reaction cyclo[C(C(C)(CH))CHCHC(CH2)CHCH]* → cyclo[C(CC)CHCHC(CH2)CHCH]* + CH* on Ru(0001) / harmonic transition-state theory on rev-vdW-DF2 (remark: this method missed its lab check on barriers) / log10 of the rate constant of the forward reaction in s⁻¹ at 200 °C: 4.3 / log10 of the rate constant of the forward reaction in s⁻¹ at 300 °C: 5.9 / log10 of the rate constant of the forward reaction in s⁻¹ at 400 °C: 7.0 / log10 kb (s⁻¹ per site, unit coverages) at 300 °C: 3.0
the reaction MoHCp(CO)3* + O* → MoH(cyclo[CCHCHCHCH])(CO)3* + OH* on Mo(110) / harmonic transition-state theory on r²SCAN+rVV10//rev-vdW-DF2 (remark: the same calculation in rev-vdW-DF2 missed its lab check on barriers; a much lower path may exist) / log10 of the forward rate constant in s⁻¹ at 200 °C, per site at unit coverages: -18.3 / log10 of the forward rate constant in s⁻¹ at 300 °C, per site at unit coverages: -12.7 / log10 of the forward rate constant in s⁻¹ at 400 °C, per site at unit coverages: -8.7 / log10 kb (s⁻¹ per site, unit coverages) at 300 °C: -5.4
NCCN(ads) → 2 CN(ads) on Rh(111) / harmonic transition-state theory on r²SCAN+rVV10//rev-vdW-DF2 (remark: the same calculation in rev-vdW-DF2 missed its lab check on barriers; the slab's lower magnetic state isn't used) / log10 of the rate constant of the forward reaction in s⁻¹ at 200 °C: 6.8 / log10 of the rate constant of the forward reaction in s⁻¹ at 300 °C: 7.9 / log10 of the rate constant of the forward reaction in s⁻¹ at 400 °C: 8.6 / log10 kb (s⁻¹ per site, unit coverages) at 300 °C: -1.1